Mg5S3Se2 (Cm), (010) surface, 4.1 Å film | DFT-HSE06 | computed direct band gap 4.340 eV
ordered Sn<sub>0.25</sub>Ge<sub>0.75</sub>Te(010) (Cm, no. 8), 6.3 Å thin film | DFT-PBEsol | mean distance to the closest neighbouring atom 2.711 Å | film thickness measured between the outermost atomic centers 4.287 Å | minimum nearest-neighbour distance 2.563 Å